Simulation summary

Sn₂GeBr₆ in C2/m, monoclinic by r²SCAN+rVV10 -> density ρ 4.95 g cm⁻³, formation energy with respect to competing phases 3 meV per atom, cohesion energy 2.95 eV atom⁻¹